{"formula": "V2FePt6", "sg": "P-62m", "case": "neutral antisite platinum on the vanadium sublattice (Pt_V), 27-atom supercell", "xc": "PBEsol", "remark": "not the ground state", "mean outward displacement of first-shell atoms from the defect site [Å]": 0.048, "displacement d_max of the most displaced host atom [Å]": 0.075}
{"formula": "γ-TaNO", "case": "germanium-for-tantalum substitution (Ge_Ta) (next to 3 N and 3 O), site fraction 1/12", "xc": "PBEsol", "remark": "doubtful: it relaxed to a cell whose proportions differ from the given one's by over 8%", "net spin magnetic moment per cell [μ_B]": 1, "maximum atom-resolved spin moment [μ_B]": 0.366}
{"formula": "VW4Sn", "sg": "Amm2", "xc": "r2SCAN", "average bond length from W to its 8 closest atoms [Å]": 2.758}
{"formula": "SnGeSSe", "sg": "P21/m", "case": "sheet, 2L", "xc": "HSE06@PBE", "CBM depth below vacuum [eV]": 3.69}